[PET-OMat-S (machine-learned potential)] ordered ScCo2Sn0.5Ge0.5 (P4/nmm, #129), cell parameters taken from Sc2Ir4SnGe: shear modulus (VRH average) = 35.04 GPa, E_Hill = 90.03 GPa, C11 = 103.3 GPa, C12 = 54.21 GPa, C13 = 58.20 GPa, C33 = 82.72 GPa